Computed values

[LDA] ordered Sn0.25Si0.75 (space group P-4m2, #115) (remark: doubtful: the gap is so narrow that the bands may be crossed or inverted): calculated smallest direct gap = 0.405 eV
[MACE-MPA-0 (machine-learned potential)] Fe2CoPt (space group Amm2, #38), +3% uniaxial strain along [001]: volume = 13.0 Å³ per atom
[PET-OMat-S (machine-learned potential)] Lu2CdSe4 (space group Fd-3m): formation energy = -1.49 eV per atom
[GGA-PBE] zirconium(IV) silicate (space group R-3m, #166): lattice constant a = 5.547 Å, lattice constant c = 30.93 Å, density = 2.216 g/cm³, mean distance to the nearest neighbour = 1.756 Å [experiment: ZrSiO4 (zircon, I41/amd): density 4.7 g/cm³ (mineral)]
[AM05] Ni3CuBi2 (space group P-6m2, #187): formation energy = 0.26 eV per atom
[r²SCAN+D3(BJ)] Sn2Ge2P2IBr, sheet (remark: doubtful): ionization potential = 5.36 eV
[SevenNet-0 (machine-learned potential)] wurtzite gallium monoarsenide, -0.8% uniaxial strain along [1-100]: energy relative to the unstrained cell = 0.338 meV/atom, uniaxial stress, positive in tension = -0.554 GPa
[GGA-PBEsol] ordered LiTa0.5Nb0.5O3 (space group R-3, #148), -3% biaxial strain in the (0001) plane: energy relative to the unstrained cell = 16.14 meV/atom, mean in-plane stress, positive in tension = -8.000 GPa